{"formula": "IrPt", "sg": "I4_1/amd, #141", "xc": "DFT-LDA", "DOS within ~0.2 eV of E_F [states/eV per atom]": 1.192, "mean magnitude of the group velocity on the Fermi surface [10⁵ m/s]": 4.378}
{"formula": "Ta3WMo2 (110) surface", "sg": "P4/mmm, #123", "case": "d_slab = 6.8 Å", "xc": "GGA-PBEsol", "DOS within ~0.2 eV of E_F [states/eV per atom]": 1.074}
{"formula": "HfFe4Ge2 (100) surface", "sg": "P4_2/mnm, #136", "case": "d_slab = 6.9 Å", "xc": "GGA-PBEsol", "DOS within ~0.2 eV of E_F [states/eV per atom]": 0.833, "spin polarisation of the electronic states near the Fermi level [%]": 6.19, "maximum spin magnetic moment on a single atom [μB]": 2.243}
{"formula": "Ru2CoNiAl4", "sg": "I4/mmm", "case": "(100) surface, 8.3 Å film", "xc": "HSE06 hybrid DFT", "DOS within ~0.2 eV of E_F [states/eV per atom]": 0.394}
{"formula": "Y3NiIn5", "case": "(10-10) slab, around 13 Å in thickness, indices relative to the ordered structure's axes, outermost In exchanged for Cd", "xc": "r2SCAN meta-GGA", "DOS within ~0.2 eV of E_F [states/eV per atom]": 0.570}
{"formula": "Zr4RuRh (101) surface", "sg": "P4/mmm, #123", "case": "d_slab = 12.5 Å", "xc": "OFR2", "DOS within ~0.2 eV of E_F [states/eV per atom]": 0.884}
{"formula": "Co2AgAl (11-20) surface", "sg": "P-6m2, #187", "case": "d_slab = 8.0 Å", "xc": "GGA-PBEsol", "DOS within ~0.2 eV of E_F [states/eV per atom]": 1.085, "spin polarisation of the electronic states near the Fermi level [%]": -60.96, "maximum spin magnetic moment on a single atom [μB]": 1.471}
{"formula": "CaScZnGa", "case": "(110) slab, thickness ~7 Å, La replacing the outermost Ca atoms", "xc": "r2SCAN meta-GGA", "DOS within ~0.2 eV of E_F [states/eV per atom]": 0.837}
{"formula": "OsOCl2", "sg": "Immm, #71", "case": "isolated sheet, 1L", "xc": "r2SCAN+D3(BJ)", "DOS within ~0.2 eV of E_F [states/eV per atom]": 0.215}
{"formula": "Ba2SrPd (010) surface", "sg": "Immm, #71", "case": "d_slab = 6.1 Å", "xc": "SG4", "DOS within ~0.2 eV of E_F [states/eV per atom]": 0.998}
{"formula": "MoMn2Ga", "sg": "P4/mmm", "case": "(110) surface, 4.2 Å film", "xc": "r2SCAN meta-GGA", "remark": "doubtful", "DOS within ~0.2 eV of E_F [states/eV per atom]": 0.654, "spin polarisation of the electronic states near the Fermi level [%]": -17.14, "maximum spin magnetic moment on a single atom [μB]": 3.672}
{"formula": "Pt5NiGe3 (010) surface", "sg": "Amm2, #38", "case": "d_slab = 17.3 Å", "xc": "r2SCAN meta-GGA", "DOS within ~0.2 eV of E_F [states/eV per atom]": 0.271}
{"formula": "Ti2Ge", "sg": "I4/mcm", "case": "(101) surface, 3.9 Å film", "xc": "GGA-PBEsol", "DOS within ~0.2 eV of E_F [states/eV per atom]": 1.515}
{"formula": "La2SbTe3", "sg": "P4/nmm", "case": "(100) surface, 6.6 Å film", "xc": "GGA-PBEsol", "DOS within ~0.2 eV of E_F [states/eV per atom]": 0.630}
{"formula": "TaMo2B2 (100) surface", "sg": "P4/mbm, #127", "case": "d_slab = 6.1 Å", "xc": "GGA-PBEsol", "DOS within ~0.2 eV of E_F [states/eV per atom]": 0.739}
{"formula": "Sc6GeTe5 (010) surface", "sg": "C2/m, #12", "case": "d_slab = 12.2 Å", "xc": "HSE06 hybrid DFT", "DOS within ~0.2 eV of E_F [states/eV per atom]": 0.482}
{"formula": "LaIr2Al3 (110) surface", "sg": "Cmcm, #63", "case": "d_slab = 18.5 Å", "xc": "HSE06 hybrid DFT", "DOS within ~0.2 eV of E_F [states/eV per atom]": 0.403}
{"formula": "ZrPdAg (110) surface", "sg": "I4mm, #107", "case": "d_slab = 7.4 Å", "xc": "r2SCAN meta-GGA", "DOS within ~0.2 eV of E_F [states/eV per atom]": 0.650}
{"formula": "NbNiSi (100) surface", "sg": "P4/nmm, #129", "case": "d_slab = 8.8 Å", "xc": "HSE06 hybrid DFT", "DOS within ~0.2 eV of E_F [states/eV per atom]": 0.628}
{"formula": "Au2Ag3 (001) surface", "sg": "C2/m, #12", "case": "d_slab = 9.1 Å", "xc": "vdW-DF-cx", "DOS within ~0.2 eV of E_F [states/eV per atom]": 0.313}
{"formula": "NiAu5Cu6 (010) surface", "sg": "Cmmm, #65", "case": "d_slab = 5.8 Å", "xc": "HISS", "remark": "doubtful", "DOS within ~0.2 eV of E_F [states/eV per atom]": 0.272}
{"formula": "MgScPt", "sg": "P-62m", "case": "(10-10) surface, 12.3 Å film", "xc": "r2SCAN+SOC", "DOS within ~0.2 eV of E_F [states/eV per atom]": 0.722}
{"formula": "SrIr2Si2", "sg": "I4/mmm, #139", "xc": "r2SCAN+SOC", "DOS within ~0.2 eV of E_F [states/eV per atom]": 0.249}
{"formula": "Au2Cu3InSn6", "sg": "P-3m1", "case": "(10-10) surface, 3.7 Å film", "xc": "r2SCAN meta-GGA", "remark": "doubtful", "DOS within ~0.2 eV of E_F [states/eV per atom]": 0.402}
{"formula": "Ag2In3Bi (110) surface", "sg": "Fmm2, #42", "case": "d_slab = 9.9 Å", "xc": "r2SCAN meta-GGA", "DOS within ~0.2 eV of E_F [states/eV per atom]": 0.335}
{"formula": "Nb4VIr5 (101) surface", "sg": "P4/mmm, #123", "case": "d_slab = 11.2 Å", "xc": "HSE06 hybrid DFT", "DOS within ~0.2 eV of E_F [states/eV per atom]": 0.572}
{"formula": "ZrTiAg", "sg": "P4/nmm", "xc": "GGA-PBEsol", "DOS within ~0.2 eV of E_F [states/eV per atom]": 0.815, "modulus of rigidity (Hill average) [GPa]": 46.70, "Hill-averaged Young's modulus [GPa]": 123.9, "C11 [GPa]": 153.9, "C12 [GPa]": 106.5, "C13 [GPa]": 90.01}
{"formula": "ZrRuIn", "sg": "Cmcm, #63", "xc": "WC", "DOS within ~0.2 eV of E_F [states/eV per atom]": 0.714}
{"formula": "Nb2Cu", "case": "(101) film, about 8 Å thick, with Ni for the outermost Cu", "xc": "GGA-PBEsol", "DOS within ~0.2 eV of E_F [states/eV per atom]": 1.120}
{"formula": "YScPd2", "case": "(110) film, about 7 Å thick, with Ni for the outermost Pd", "xc": "GGA-PBEsol", "DOS within ~0.2 eV of E_F [states/eV per atom]": 0.671}
{"formula": "CoCu2Al3", "sg": "P3m1", "case": "(11-20) surface, 5.4 Å film", "xc": "GGA-PBEsol", "DOS within ~0.2 eV of E_F [states/eV per atom]": 0.643, "spin polarisation of the electronic states near the Fermi level [%]": -28.77, "maximum spin magnetic moment on a single atom [μB]": 1.088}
{"formula": "CaMg5Y4", "sg": "P4/mmm, #123", "xc": "r2SCAN meta-GGA", "DOS within ~0.2 eV of E_F [states/eV per atom]": 0.981}